Computed values

| Crystal | Space group | System | Functional | Remark | Result |
|---|---|---|---|---|---|
| TiCuAl | I4mm | Au substituting for Cu, 1 in 9 | optB88-vdW | doubtful: it includes the strain energy of another functional's geometry | substitution energy -0.49 eV |
| Nb₃S₄ | P3̄m1 | Zr incorporated on the Nb sublattice (Zr_Nb) (site 1 of 2), 1 in 12 | BEEF-vdW | - | density of states within about 0.4 eV of the Fermi level 0.303 states/eV per atom |
| HgBa₂O₂Br₂ | C2/m | (010) face, 10.6 Å film | WC | - | electron affinity 2.00 eV |
| Al₄Ni₂CoIr | I4mm | (100) face, 6.0 Å film | DFT (PBEsol) | - | surface energy 2.03 J/m² |